Simulation summary

With r2SCAN+U, we obtain for F9 Mn1 Ti2 [C2/m, no. 12] a saturation magnetisation μ_0M_s of 0.38 T and a P(EF) of 100 %.

With r2SCAN meta-GGA, we obtain for Mo2 Sc1 Y1 [P4mm, no. 99] a principal EFG component Vzz at the Y site of -5.04 ×10²¹ V/m², an EFG asymmetry (Y) of 0.00, a principal EFG component Vzz at the Sc site of 0.48 ×10²¹ V/m², an EFG asymmetry (Sc) of 0.00, a Sc quadrupolar coupling constant CQ (absolute value) of 2.53 MHz and a max. NQR freq. (Sc) of 0.542 MHz.

Calculations on Co2 Hf5 Ir1 [I4/mcm, no. 140] with r2SCAN meta-GGA yield an optical dielectric constant (real part, 633 nm) of 1.8 and an imaginary dielectric function ε2(633 nm) of 23.

With r2SCAN meta-GGA, we obtain for Co4 In1 Sc1 [F-43m, no. 216] an optical dielectric constant (real part, 633 nm) of -4.7 and an imaginary dielectric function ε2(633 nm) of 24.

Calculations on FrLiMgSe2 [I-4m2] with r2SCAN+rVV10 yield a mean Bader charge on francium atoms of 0.80 e, a mean Bader charge on lithium atoms of 0.87 e, a mean Bader charge on magnesium atoms of 1.64 e and a mean Bader charge on selenium atoms of -1.65 e.

Calculations on SrI2·2H2O [C2/c] with r2SCAN shifted to the HSE06 gap yield a long-wavelength index of refraction of 1.90, an ion-clamped dielectric constant of 3.62, a real refractive index (589 nm) of 1.95, a static electronic birefringence of 0.038, a birefringence at 589 nm of 0.040 and a constringence of 25.

Calculations on O6 Ru1 Sr1 Zr1 [P-31c, no. 163] with r2SCAN meta-GGA yield a mean Bader charge on strontium atoms of 1.70 e, a mean Bader charge on zirconium atoms of 2.65 e, a mean Bader charge on ruthenium atoms of 2.27 e and a mean Bader charge on oxygen atoms of -1.10 e.

With r2SCAN+rVV10, we obtain for As2 Ba3 O1 [Pbam, no. 55] an energy offset between the first and second valence bands of 0.16 eV.

Calculations on Cu1 Y1 Zn11 [C2/m, no. 12] with r2SCAN meta-GGA yield an enthalpy of formation of -0.23 eV per atom.

With r2SCAN meta-GGA, we obtain for Ta2 W3 [P4/mmm, no. 123] a Ta 5d electron count per atom (filled states) of 4.0, a normalized first moment of the occupied Ta 5d projected density of states about EF of -2.19 eV, a W 5d electron count per atom (filled states) of 5.0 and a normalized first moment of the occupied W 5d projected density of states about EF of -2.28 eV.

Calculations on F1 La3 O12 Se4 [P63mc, no. 186] with r2SCAN meta-GGA yield an enthalpy of formation of -2.21 eV per atom.

With r2SCAN meta-GGA, we obtain for Al1 Cu5 Pt6 [Cmmm, no. 65] a mean atomic volume of 13.5 Å³ per atom.

Calculations on Pd2 Rb1 S3 [R-3m, no. 166] with r2SCAN shifted to the HSE06 gap yield a calculated excess of the optical onset over the energy gap of 0.03 eV, a photon energy at which the direct absorption coefficient reaches 10 μm⁻¹ of 2.07 eV, an absorption coefficient at 589 nm from direct transitions of 15 per μm and a η_max of an ideal 0.5 μm thick solar cell (direct transitions only) of 25.1 %.

With r2SCAN meta-GGA, we obtain for As2 Ca3 Ni6 Sb4 [Immm, no. 71] a Ni–As nearest-neighbor distance of 2.25 Å, a Ni–Sb nearest-neighbor distance of 2.48 Å and a Ca–Ni nearest-neighbor distance of 3.16 Å.

With r2SCAN+rVV10, we obtain for C11H13NO [P21, no. 4] a N 2p electron count per atom (filled states) of 3.5 and a VBM-referenced center of mass of the occupied N 2p partial DOS of -6.12 eV.

Calculations on Ge1 Sn1 Te2 Zr2 [P-4m2, no. 115] with HSE06 hybrid DFT yield a calculated energy gap of 0.00 eV.